First-principles data

Within DFT-r2SCAN, an interstitial Cd atom in amorphous hydrogenated silicon nitride, a-SiN:H, containing 20 at.% H (q = 0, ensemble mean over amorphous models, lowest-energy site in each) (remark: the glass is a bond-switching model) is found to have a Bader charge of Cd of 0.42 e and a net spin moment of 0 μB.
Within r2SCAN+rVV10, one Cd atom on suspended single-layer 1H-WSe<sub>2</sub> containing one W vacancy (adsorbed state for incidence from below) is found to have a Bader charge of Cd of 0.81 e, a Hirshfeld moment of Cd of 0.05 μB, a net spin moment of 2 μB and a shortest Cd-Se distance of 2.71 Å.
Within r2SCAN+rVV10, lone Cd atom on a one-layer-thick, defect-free h-BN membrane without a substrate (where the adatom comes to rest) is found to have a Bader charge of Cd of 0.03 e, a Hirshfeld moment of Cd of 0.00 μB, a net spin moment of 0 μB, a shortest Cd-N distance of 3.60 Å and a shortest Cd-B distance of 3.60 Å.